r²SCAN run on VCo3 (space group P6_3/mmc), (0001) face, 12.0 Å thick (remark: doubtful) finished: total magnetic moment per atom = 0.55 μ_B/atom
r2SCAN-L run on CrPt (space group P4/mmm) finished: total magnetic moment per atom = 0.49 μ_B/atom
r2SCAN+rVV10 run on V5Mn6Ge (space group Cmmm), (010) surface, 18.1 Å film (remark: doubtful) finished: total magnetic moment per atom = 0.50 μ_B/atom
LDA run on Ni, (111) face, 12.0 Å thick finished: total magnetic moment per atom = 0.64 μ_B/atom
MVS run on MnCoSe2 (space group P-4m2), 2D form, 1 ML finished: total magnetic moment per atom = 1.63 μ_B/atom
HSE run on Cs2PuO2Cl4 (space group C2/m) finished: total magnetic moment per atom = 0.22 μ_B/atom
HSE run on CuTa2O6 (space group P-1), (001) face, 5.9 Å thick (remark: not the ground state) finished: total magnetic moment per atom = 0.11 μ_B/atom
BEEF-vdW run on NiSiO3 (space group C2/c), (001) face, 7.3 Å thick finished: total magnetic moment per atom = 0.40 μ_B/atom
r²SCAN run on Ti5MnPt6 (space group Immm), (001) surface, 17.6 Å film (remark: doubtful) finished: total magnetic moment per atom = 0.55 μ_B/atom
HSE run on Fe3Al4 (space group I4/mmm), (100) face, 5.9 Å thick (remark: doubtful: the cells may be in different spin or electronic states, so their differences needn't come from the stated change) finished: total magnetic moment per atom = 1.10 μ_B/atom
HSE run on MgLa2MnO6 (space group R-3), (11-20) face, 11.0 Å thick finished: total magnetic moment per atom = 0.30 μ_B/atom
HSE run on MnNi2, film with its surfaces parallel to the (001) planes, roughly 11 Å in thickness, a {100} face of the cubic parent, outermost manganese substituted with palladium finished: total magnetic moment per atom = 1.27 μ_B/atom